We ran DFT (PBEsol) on (Mg, V) co-doped layered hexagonal AlN with 25% Mg and 12.5% V on the cation sites, layers held flat (relaxed lattice parameters and positions (zero stress), one Al₃₀Mg₁₂V₆N₄₈ SQS, no configurational averaging) (remark: not checked against measurements) and found that its a-axis lattice parameter is 3.369 Å and its c is 4.180 Å.

We ran DFT (LDA) on chromium-doped wurtzite GaN (25% of cation sites) (relaxed lattice parameters and positions (zero stress), one Ga₃₆Cr₁₂N₄₈ SQS, no configurational averaging) (remark: not checked against measurements) and found that its a-axis lattice parameter is 3.152 Å and its c is 5.122 Å.

We ran r2SCAN+rVV10 on (Ca, Zr) co-doped layered hexagonal GaN with 16.7% Ca and 16.7% Zr on the cation sites, layers held flat (wz (0001) in-plane lattice, ε_∥ = +2%, 1 SQS, Ga₃₂Ca₈Zr₈N₄₈) (remark: not checked against measurements) and found that its a-axis lattice parameter is 3.423 Å and its c is 4.842 Å.

When polar Pca2₁ HfO₂ containing Eu on 18.8% of cation sites together with compensating O-site vacancies on 4.69% of O sites (relaxed lattice parameters and positions (zero stress), one Hf₂₆Eu₆O₆₁ SQS, no configurational averaging) is calculated with r2SCAN+rVV10 (remark: not checked against measurements; the polar phase is strongly distorted; a more distorted form of the stress-free polar phase is lower), the a-axis lattice parameter is 5.233 Å, the b-axis lattice constant is 5.128 Å and the c is 5.154 Å.

We ran DFT (r2SCAN) on rock salt Al0.75Sc0.25N with As on 8.33% of the anion sites (relaxed lattice parameters and positions (zero stress), one Al₃₆Sc₁₂N₄₄As₄ SQS, no configurational averaging) (remark: not checked against measurements) and found that its a-axis lattice parameter is 4.343 Å.

When (Be, Sn) co-doped layered hexagonal AlN with 12.5% Be and 12.5% Sn on the cation sites, layers held flat (relaxed lattice parameters and positions (zero stress), one Al₃₆Be₆Sn₆N₄₈ SQS, no configurational averaging) is calculated with r2SCAN+rVV10 (remark: not checked against measurements), the a-axis lattice parameter is 3.282 Å and the c is 4.346 Å.

We ran DFT (r2SCAN) on zinc blende Al₀.₇₅Sc₀.₂₅N co-doped with 8.33% Zn and 8.33% Hf on the cation sites (relaxed lattice parameters and positions (zero stress), one Al₂₈Sc₁₂Hf₄Zn₄N₄₈ SQS, no configurational averaging) (remark: not checked against measurements) and found that its a-axis lattice parameter is 4.561 Å.

We ran r2SCAN+rVV10 on (Be, Si) co-doped layered hexagonal AlN with 25% Be and 25% Si on the cation sites, layers held flat (relaxed lattice parameters and positions (zero stress), one Al₂₄Be₁₂Si₁₂N₄₈ SQS, no configurational averaging) (remark: not checked against measurements) and found that its a-axis lattice parameter is 3.144 Å and its c is 4.206 Å.

When zinc blende Al0.75Sc0.25N with Zn on 8.33% of the cation sites and Ti on 8.33% of the cation sites (stress-free, one quasi-random Al28Sc12Ti4Zn4N48 cell) is calculated with DFT (LDA) (remark: not checked against measurements), the a-axis lattice parameter is 4.488 Å.

We ran r2SCAN+rVV10 on Y,V-codoped polar orthorhombic Hf₀.₅Zr₀.₅O₂ (Pca2₁) with 9.38% Y and 9.38% V on the cation sites (relaxed lattice parameters and positions (zero stress), one Hf₁₃Zr₁₃Y₃V₃O₆₄ SQS, no configurational averaging) (remark: not checked against measurements; the polar phase is strongly distorted) and found that its a-axis lattice parameter is 5.324 Å, its b-axis lattice constant is 5.040 Å and its c is 5.087 Å.

We ran DFT (LDA) on Y/V co-substituted rutile TiO₂ (1 Y and 1 V per 16 f.u., each replacing one Ti) (lowest-energy arrangement identified, zero stress, space group P1, ideal rutile cell setting with a ≤ b) (remark: not checked against measurements; the rutile cell can't hold a distortion that may lower it) and found that its cell length a is 4.571 Å, its b-axis length is 4.574 Å, its lattice constant c is 2.951 Å, its V_f.u. is 30.84 Å^3 and its largest deviation of α, β or γ from 90° is 0.5 deg.

When (Zn, Ge) co-doped layered hexagonal AlN with 12.5% Zn and 12.5% Ge on the cation sites, layers held flat (relaxed lattice parameters and positions (zero stress), one Al₃₆Zn₆Ge₆N₄₈ SQS, no configurational averaging) is calculated with DFT (LDA) (remark: not checked against measurements), the a-axis lattice parameter is 3.286 Å and the c is 4.226 Å.

We ran DFT (r2SCAN) on layered hexagonal (held flat) GaN with Li on 12.5% of the cation sites and Hf on 25% of the cation sites (stress-free, one quasi-random Ga30Hf12Li6N48 cell) (remark: not checked against measurements) and found that its a-axis lattice parameter is 3.449 Å and its c is 4.603 Å.

When perovskite CaTiO3 with 1 In for Ti and 1 F for O in 8 formula units (lowest arrangement found, stress-free, space group P1, pseudocubic axes a ≤ b ≤ c) is calculated with DFT (PBEsol) (remark: not checked against measurements), the cell length a is 3.819 Å, the b-axis length is 3.834 Å, the lattice constant c is 3.864 Å, the V_f.u. is 56.56 Å^3, the mean interoctahedral B–X–B bond angle is 151.3 deg and the largest deviation of α, β or γ from 90° is 1.5 deg.

When perovskite BaZrO3 with 1 Ta for Zr and 1 N for O in 8 formula units (lowest arrangement found, stress-free, space group P4, pseudocubic axes a ≤ b ≤ c) is calculated with DFT (LDA) (remark: not checked against measurements), the cell length a is 4.123 Å, the b-axis length is 4.123 Å, the lattice constant c is 4.164 Å, the V_f.u. is 70.79 Å^3 and the mean interoctahedral B–X–B bond angle is 172.5 deg.

When AlN:Si with compensating cation vacancies, layered hexagonal with the layers fixed flat, cation-site fractions 6.25% Si and 2.08% vacant (wz (0001) in-plane lattice, ε_∥ = +2%, 1 SQS, Al₄₄Si₃N₄₈) is calculated with DFT (LDA) (remark: not checked against measurements), the a-axis lattice parameter is 3.142 Å and the c is 4.263 Å.